First-principles data

Formula  Space group  Functional  Result
rhombohedral Al6Si5  R-3c, No. 167  PBEsol  lowest optical phonon at the zone centre (negative if imaginary) 60.01 cm⁻¹
tetragonal Fr2RbH3  I4/mmm, No. 139  r2SCAN+D3(BJ)-ATM  lowest optical phonon at the zone centre (negative if imaginary) 23.58 cm⁻¹; mean electronic relative permittivity 3.070; long-wavelength refractive index (mean over directions) 1.752; birefringence (extraordinary less ordinary index) -0.013